Q: What does PBEsol give for Rh$_{3}$Ni$_{2}$ (R$\bar{3}$m)?
A: The volume is 12.5 Å3/atom.

Task: estimate the GLLB-SC result for CsO$_{2}$Cl (Cmcm) (-3% biaxial strain parallel to (100)) (remark: doubtful: the differences between the cells may be largely numerical noise or rounding).
Answer: hole conductivity effective mass (directional harmonic mean) 2.582 m0

Q: What does r²SCAN+D3(BJ) give for NbW$_{3}$SSe$_{7}$ (Cm)?
A: The mean density of states in a window of roughly ±0.4 eV centred on E$_{F}$ is 0.251 states/eV per atom.

Task: estimate the EAM (force field) result for Co3Cu5 (P4/mmm).
Answer: volume 11.6 Å3/atom

Task: estimate the DD-PBE0 result for CsSrCO3F (P-6m2) (-3% biaxial strain in the (11-20) plane, other dimensions held).
Answer: computed band gap 8.26 eV

Q: What does PBEsol give for CaP2O4 (I4/mmm) (remark: doubtful)?
A: The ⟨ε$_{∞}$⟩ is 8.822 and the orientationally averaged refractive index in the long-wavelength limit is 2.970.

Task: estimate the MACE-MPA-0 (machine-learned potential) result for ZrTaSiGe (Pmmm).
Answer: volume 17.5 Å3/atom

Q: What does PBEsol give for HfNiGa (P$\bar{6}$2m) (+3% biaxial strain parallel to (0001))?
A: The volume is 15.4 Å3/atom.

Task: estimate the PBEsol result for HfZr$_{2}$N (Cmmm) (remark: without LO-TO splitting).
Answer: highest-frequency Γ mode without LO–TO splitting 629 cm⁻¹

Task: estimate the PBEsol result for Ca$_{3}$AsBrCl$_{2}$ (P4/mmm).
Answer: m$_{e}$* 0.38 m0

Q: What does r²SCAN give for Sr$_{4}$SnS$_{5}$ (I4/m)?
A: The computed band gap is 1.95 eV.

Q: What does PET-OMat-S (machine-learned potential) give for VCoGe (F-43m)?
A: The volume is 14.0 Å3/atom.